DFT results

Crystal & System & Functional & Remark & C_Q (e²qQ/h) of ¹¹⁵In [MHz] \\
\hline
low-density a-InGaZnO$_4$ model with ρ = 5.53 g·cm⁻³ & In atom (bonded to 6 O; to 5 O without the defect; 1.72 Å from the defect) at an O vacancy (charge +2; the missing O was bonded to 3 In and 1 Ga; nearest metals In at 1.7 Å, Ga at 2.5 Å, In at 2.5 Å, In at 2.6 Å and Zn at 3.0 Å) & HSE06 on r²SCAN geometries & such values missed their lab check, which had only other elements; a learned potential made the glass; includes a lasting rearrangement of the glass & -237 \\